* AlB2-type ZrB2 (P6/mmm), -0.5% biaxial strain in the (10-10) plane: MACE-MPA-0 (machine-learned potential) lowest optical phonon at the zone centre (negative if imaginary) 409.6 cm⁻¹
* CaPtSi2 (P63/mmc, hexagonal): DFT (PBEsol) lowest optical phonon at the zone centre (negative if imaginary) 55.43 cm⁻¹, resistivity from phonons at 300 K (in the basal plane) 69.53 μΩ cm, resistivity from phonons at 300 K (along c) 51.27 μΩ cm, electron-phonon coupling constant λ 1.115, electrons' mean free path at 300 K 4.708 nm
* TaVSn2 (I4mm, tetragonal): DFT (PBEsol) lowest optical phonon at the zone centre (negative if imaginary) 68.39 cm⁻¹
* Cd3Se2Te (Imm2, orthorhombic): hybrid DFT (HSE06) lowest optical phonon at the zone centre (negative if imaginary) 40.73 cm⁻¹
* Zr2VFe3 (R-3m, rhombohedral), at a pressure of 4 GPa: DFT (r2SCAN) (remark: doubtful) lowest optical phonon at the zone centre (negative if imaginary) 159.8 cm⁻¹
* GaBP2 (P-4m2, tetragonal), (110) in-plane biaxial strain of -1.2%: DFT (PBEsol) lowest optical phonon at the zone centre (negative if imaginary) 159.9 cm⁻¹, mean lattice thermal conductivity at 300 K 82.83 W/(m K), lattice thermal conductivity across the c axis at 300 K 92.10 W/(m K), lattice thermal conductivity along the c axis at 300 K 64.28 W/(m K), mean lattice thermal conductivity at 300 K with a single isotope of each element 91.04 W/(m K)
* Ba2In2O5 (Ima2, orthorhombic), +2.4% strain along [100], no Poisson relaxation: DFT (PBEsol) lowest optical phonon at the zone centre (negative if imaginary) 74.84 cm⁻¹
* HfZrSi (P4/nmm), on the lattice of HfTiSi: DFT (PBEsol) lowest optical phonon at the zone centre (negative if imaginary) 104.8 cm⁻¹
* Pt2AuZn (Pmm2): DFT (PBEsol) lowest optical phonon at the zone centre (negative if imaginary) 67.56 cm⁻¹
* LaNiO4 (P-1, triclinic): DFT (r2SCAN) lowest optical phonon at the zone centre (negative if imaginary) 82.67 cm⁻¹
* Ga (Cmcm): PET-OMAD-S (machine-learned potential) lowest optical phonon at the zone centre (negative if imaginary) 39.64 cm⁻¹
* MnZnSn2O6 (R3, rhombohedral): rigid-ion Morse (force field) lowest optical phonon at the zone centre (negative if imaginary) 132.6 cm⁻¹
* L12 Ag3In, [110]–[001] shear strain: +5.4%: DFT (PBEsol) lowest optical phonon at the zone centre (negative if imaginary) 91.80 cm⁻¹
* Ca3Al2O6 (I4/mmm, tetragonal): vdW-DF2 lowest optical phonon at the zone centre (negative if imaginary) 119.0 cm⁻¹
* CeIrCoO6 (P312, trigonal): DFT (r2SCAN) lowest optical phonon at the zone centre (negative if imaginary) -354.8 cm⁻¹
* W2N (P63/mmc, hexagonal), (10-10) in-plane biaxial strain of +4.5%: DFT (r2SCAN) lowest optical phonon at the zone centre (negative if imaginary) 45.66 cm⁻¹
* Cu3PSe4 (P-43m): DFT (r2SCAN) lowest optical phonon at the zone centre (negative if imaginary) 58.26 cm⁻¹
* Ag2Ga2GeO6 (C2/m, monoclinic), at a pressure of 9 GPa: PET-OMat-S (machine-learned potential) lowest optical phonon at the zone centre (negative if imaginary) 54.87 cm⁻¹
* BeMg3SeTe3 (P3m1, trigonal): PET-MAD-S 1.6 (machine-learned potential) lowest optical phonon at the zone centre (negative if imaginary) 32.10 cm⁻¹
* PdPtAgAl (I4/mmm, tetragonal): DFT (PBEsol) lowest optical phonon at the zone centre (negative if imaginary) 87.56 cm⁻¹
* RuO4 (I-42m, tetragonal), at a pressure of 3 GPa: vdW-DF-C09 lowest optical phonon at the zone centre (negative if imaginary) 144.7 cm⁻¹
* ordered Sn0.375Ge0.625 (Cm, monoclinic), (001) in-plane biaxial strain of +2%: DFT (PBEsol) lowest optical phonon at the zone centre (negative if imaginary) 39.64 cm⁻¹
* Sc2PtPd (P4/mmm): HSE12s lowest optical phonon at the zone centre (negative if imaginary) 82.90 cm⁻¹
* MnNi3Ga2 (P-3m1, trigonal): HSE12 (remark: doubtful) lowest optical phonon at the zone centre (negative if imaginary) 100.5 cm⁻¹
* MoTi8 (I4/mmm, tetragonal): PET-OMat-S (machine-learned potential) lowest optical phonon at the zone centre (negative if imaginary) -90.00 cm⁻¹
* CuHg2InSe4 (I-42m): DFT (r2SCAN) lowest optical phonon at the zone centre (negative if imaginary) 30.82 cm⁻¹
* Cs2Na3LiBiAs (Pm): DFT (LDA) lowest optical phonon at the zone centre (negative if imaginary) 30.06 cm⁻¹
* Mo2RhCo (Pmmm, orthorhombic): hybrid DFT (HSE06) lowest optical phonon at the zone centre (negative if imaginary) 142.1 cm⁻¹
* Y2ZrZn (P4mm, tetragonal): DFT (PBEsol) lowest optical phonon at the zone centre (negative if imaginary) 92.80 cm⁻¹
* HfSn2O6 (P-31m, trigonal), +2.4% uniaxial strain parallel to [0001]: r2SCAN+D3(BJ) lowest optical phonon at the zone centre (negative if imaginary) 106.2 cm⁻¹, mean electronic relative permittivity 4.193, long-wavelength refractive index (mean over directions) 2.048, birefringence (extraordinary less ordinary index) -0.044
* Ga2Al2N3Sb (P3m1), at 5 GPa: hybrid DFT (HSE06) lowest optical phonon at the zone centre (negative if imaginary) 22.27 cm⁻¹
* Sc3CuAl3Ge2 (P-62m, hexagonal): DFT (PBEsol) lowest optical phonon at the zone centre (negative if imaginary) 140.0 cm⁻¹, resistivity from phonons at 300 K (in the basal plane) 28.17 μΩ cm, resistivity from phonons at 300 K (along c) 43.67 μΩ cm, electron-phonon coupling constant λ 0.351, electrons' mean free path at 300 K 5.891 nm